First-principles data

Task: estimate the r2SCAN meta-GGA result for Pt5ZnAl2 (Cmmm, #65).
Answer: interband imaginary permittivity ε″ at 3 eV 17 and interband imaginary permittivity ε″ at 5 eV 7.5